Calculated properties

Calculations on Tl3LaIn6Sn6Te18 (R32, #155) with r²SCAN+rVV10 yield a volume of 36.4 Å³/atom.

Calculations on PbGe3O8 (Cmmm, #65) with DFT-r2SCAN yield a volume of 10.4 Å³/atom.